{"compound": "Cs2KCeI6", "space_group": "Fm-3m", "method": "PBEsol", "f → unoccupied band transition energy within Hubbard-I [eV]": 3.6}
{"compound": "YbP2O4Cl", "space_group": "Pmmm", "method": "PBEsol", "f → unoccupied band transition energy within Hubbard-I [eV]": 8.3}
{"compound": "EuMg2NbN4", "space_group": "Fmm2", "method": "PBEsol", "f → unoccupied band transition energy within Hubbard-I [eV]": 7.5}
{"compound": "Li3EuMoN4", "space_group": "P-43m", "method": "PBEsol", "f → unoccupied band transition energy within Hubbard-I [eV]": 8.1}
{"compound": "Yb4Bi3", "space_group": "I-43d", "method": "PBEsol", "f → unoccupied band transition energy within Hubbard-I [eV]": 0.9}
{"compound": "NaEuO2", "space_group": "I41/amd", "method": "PBEsol", "f → unoccupied band transition energy within Hubbard-I [eV]": 7.7}
{"compound": "LaEuO2I2", "space_group": "P4mm", "method": "PBEsol", "f → unoccupied band transition energy within Hubbard-I [eV]": 8.4}
{"compound": "EuZnIO6", "space_group": "P312", "method": "PBEsol", "f → unoccupied band transition energy within Hubbard-I [eV]": 7.9}
{"compound": "EuPdSn", "space_group": "Pnma", "method": "PBEsol", "f → unoccupied band transition energy within Hubbard-I [eV]": 0.5}
{"compound": "SmPd2Sb2", "space_group": "P4/nmm", "method": "PBEsol", "f → unoccupied band transition energy within Hubbard-I [eV]": 6.4}
{"compound": "Sr2EuTaO6", "space_group": "R-3", "method": "PBEsol", "f → unoccupied band transition energy within Hubbard-I [eV]": 7.4}
{"compound": "EuAl(BO3)2", "space_group": "R-3", "method": "PBEsol", "f → unoccupied band transition energy within Hubbard-I [eV]": 8.8}
{"compound": "TmAg4Zn", "space_group": "Cmc21", "method": "PBEsol", "f → unoccupied band transition energy within Hubbard-I [eV]": 5.5}
{"compound": "LaSmSb", "space_group": "I4/mmm", "method": "PBEsol", "f → unoccupied band transition energy within Hubbard-I [eV]": 5.0}
{"compound": "La3SmAl2", "space_group": "Pmc21", "method": "PBEsol", "f → unoccupied band transition energy within Hubbard-I [eV]": 5.4}
{"compound": "YbNiAl2", "space_group": "Cmcm", "method": "PBEsol", "f → unoccupied band transition energy within Hubbard-I [eV]": 5.9}